Simulation summary

Task: estimate the r²SCAN+rVV10 result for CsRb2Cl3 [I4/mmm].
Answer: net moment 0.0 μB/atom

Task: estimate the r²SCAN result for AtRuSi [P2_1/c, #14].
Answer: net moment 0.0 μB/atom

Q: What does r²SCAN give for As2La2Pd [P6_3/mmc, #194]?
A: The net moment is 0.0 μB/atom.

Q: What does r²SCAN+rVV10 give for S7SeV4 [P6_3mc, #186]?
A: The net moment is 0.0 μB/atom.

Q: What does r²SCAN give for CuIr3Sn4 [I-42m, #121]?
A: The net moment is 0.0 μB/atom.

Q: What does r²SCAN+rVV10 give for GeS3Th [Pnma, #62]?
A: The net moment is 0.0 μB/atom.

Task: estimate the r²SCAN+rVV10 result for cristobalite-type NOP [I2_12_12_1, #24].
Answer: net moment 0.0 μB/atom

Task: estimate the r²SCAN result for AuNa2Tl [P6_3/mmc, #194].
Answer: net moment 0.0 μB/atom

Task: estimate the r²SCAN+rVV10 result for Rb4SbBr [P4/mmm].
Answer: net moment 0.0 μB/atom

Q: What does PBE give for BLiMgRh2 [P4/mbm, #127]?
A: The net moment is 0.0 μB/atom.

Q: What does r²SCAN give for Li3Pd2Ag4Al3 [I4/mmm]?
A: The net moment is 0.0 μB/atom.

Q: What does r²SCAN+rVV10 give for I7Tl [Pbam, #55]?
A: The net moment is 0.0 μB/atom.

Task: estimate the PBE result for F4Li2Mn [Pc, #7].
Answer: net moment 0.0 μB/atom

Q: What does r²SCAN give for AsGeLi2 [R-3m, #166]?
A: The net moment is 0.0 μB/atom.

Q: What does r²SCAN give for Ba2CaAl3Si3 [P-6m2]?
A: The net moment is 0.0 μB/atom.

Q: What does r²SCAN give for B2F8LiNa [C2/m, #12]?
A: The net moment is 0.0 μB/atom.

Task: estimate the r²SCAN+U result for Sr5Ni3O12 [P-1] (remark: the magnetic order is undecided).
Answer: net moment 0.0 μB/atom

Q: What does r²SCAN give for AsCo2LaN [Cmcm, #63]?
A: The net moment is 0.0 μB/atom.

Task: estimate the r²SCAN result for BePt3Sb2Ti3 [P3m1, #156].
Answer: net moment 0.0 μB/atom

Q: What does r²SCAN give for BaInLaO4 [P2_1, #4]?
A: The net moment is 0.0 μB/atom.

Task: estimate the r²SCAN+U result for CdF4Fe [I4_1/a, #88].
Answer: net moment 0.0 μB/atom

Q: What does r²SCAN give for Ca2Ni [P-3m1, #164]?
A: The net moment is 0.0 μB/atom.

Q: What does r²SCANh give for MnNa2O2 [Immm, #71]?
A: The net moment is 0.0 μB/atom.

Task: estimate the r²SCAN result for Ag3Ga [P6_3/mmc, #194].
Answer: net moment 0.0 μB/atom